{"formula": "Hf4Nb4Mo", "sg": "I4/mmm", "case": "+2.4% uniaxial strain along [100], other dimensions held", "xc": "r2SCAN", "remark": "doubtful", "energy relative to the unstrained cell [meV/atom]": 6.448}
{"formula": "As4 In2 Sn1 Zn1", "sg": "I-42m", "xc": "LDA", "energy of formation [eV per atom]": -0.18}
{"formula": "Ce1 H1 I2", "sg": "P63/mmc", "xc": "rev-vdW-DF2", "net moment [μB per atom]": 0.25}
{"formula": "C11H6ClO3P", "sg": "P-1", "case": "at 1.5 GPa", "xc": "rVV10", "lowest optical phonon at the zone centre (negative if imaginary) [cm⁻¹]": 46.10}
{"formula": "distrontium iridium tetroxide", "sg": "P4/mmm", "xc": "r2SCAN", "energy of formation [eV per atom]": -2.14}
{"formula": "Be3 S3 Se1 Sn1", "sg": "Pmm2", "xc": "mBEEF", "computed smallest direct gap [eV]": 1.075}
{"formula": "Mo2 Ni1 Rh1", "sg": "Pmmn", "xc": "r2SCAN", "volume [Å³ per atom]": 13.7}
{"formula": "Hf1 Ir1 Mn1", "sg": "Imma", "xc": "r2SCAN", "density of states within about 0.2 eV of the Fermi level [states/eV per atom]": 0.765, "largest spin moment on one atom [μB]": 2.942}
{"formula": "Co1 Si2 V5", "sg": "P-4m2", "xc": "PBEsol", "elastic constant C33 [GPa]": 462.0, "elastic constant C44 [GPa]": 111.8, "Poisson's ratio (Hill average)": 0.267, "longitudinal speed of sound in a polycrystal [km/s]": 7.745, "transverse speed of sound in a polycrystal [km/s]": 4.365, "elastic Debye temperature [K]": 629.9}
{"formula": "quaternary Heusler MnRhCoSn", "sg": "F-43m", "xc": "PBEsol", "density of states within about 0.2 eV of the Fermi level [states/eV per atom]": 0.283, "mean Fermi velocity [10⁵ m/s]": 6.191, "spin polarisation near the Fermi level [%]": 80.65, "shear modulus (Hill average) [GPa]": 73.44, "Young's modulus (Hill average) [GPa]": 195.4, "elastic constant C11 [GPa]": 247.6}
{"formula": "anti-CdI2-type tantalum hemicarbide", "xc": "PBEsol", "elastic constant C13 [GPa]": 151.4, "elastic constant C33 [GPa]": 522.4, "elastic constant C44 [GPa]": 137.6, "Poisson's ratio (Hill average)": 0.269, "longitudinal speed of sound in a polycrystal [km/s]": 5.571, "transverse speed of sound in a polycrystal [km/s]": 3.132}
{"formula": "dichromium phosphide", "sg": "Pnma", "xc": "AM05", "net moment [μB per atom]": 0.32}
{"formula": "In3AlN2As2", "sg": "Cm", "xc": "HSE06", "computed band gap [eV]": 0.00}
{"formula": "As1 Fe1 Ir1", "sg": "P-62m", "case": "on the lattice of FeCoAs", "xc": "PBEsol+SOC", "density of states within about 0.2 eV of the Fermi level [states/eV per atom]": 0.330, "largest spin moment on one atom [μB]": 1.965, "largest orbital moment on one atom, in size [μB]": 0.013}
{"formula": "As1 Ga4 N1 P2", "sg": "Pm", "xc": "r2SCAN", "energy of formation [eV per atom]": -0.37}
{"formula": "O8 Pb1 Zn7", "sg": "P3m1", "case": "+1.5% biaxial strain in the (0001) plane", "xc": "PBEsol", "mean electron mass [electron masses]": 0.59}
{"formula": "Ca1 O4 Pb3", "sg": "Cmmm", "xc": "PBEsol", "shear modulus (Hill average) [GPa]": 46.07, "Young's modulus (Hill average) [GPa]": 120.2, "Poisson's ratio (Hill average)": 0.305, "longitudinal speed of sound in a polycrystal [km/s]": 4.236, "transverse speed of sound in a polycrystal [km/s]": 2.244, "elastic Debye temperature [K]": 293.5}
{"formula": "Al1 Cr1 F6", "sg": "Fm-3m", "xc": "r2SCAN", "largest spin moment on one atom [μB]": 2.824}
{"formula": "Be1 Te5 Zn4", "sg": "I-4", "xc": "DD-PBE0", "computed smallest direct gap [eV]": 2.472}
{"formula": "Gd1 La1 O3", "sg": "P63/mmc", "xc": "PBEsol", "energy of formation [eV per atom]": -3.35}
{"formula": "Ge1 I4 K2", "sg": "I4/mmm", "xc": "r2SCAN", "mean electron mass [electron masses]": 0.14}
{"formula": "Li4AlGa3O8", "sg": "P1", "xc": "G0W0+BSE", "refractive index at 589 nm with excitons": 1.744}
{"formula": "zinc metavanadate", "sg": "C2", "xc": "PBEsol", "onset of strong absorption (10 per μm) [eV]": 2.961, "reflectance at 589 nm [%]": 19.95, "refractive index at 589 nm": 2.614, "extinction coefficient at 589 nm": 0.000, "refractive index at 193 nm": 1.565, "extinction coefficient at 193 nm": 1.628}
{"formula": "Mg2Co2Pb", "sg": "P4/mbm", "xc": "r2SCAN", "remark": "doubtful", "energy of formation [eV per atom]": 0.21}